Simulation summary

## θ-Al2Cu (I4/mcm), Ir substituting for Cu, 25% Ir
DFT-r2SCAN results
near-Fermi-level density of states (DOS, window half-width ≈ 0.4 eV): 0.353 states/eV per atom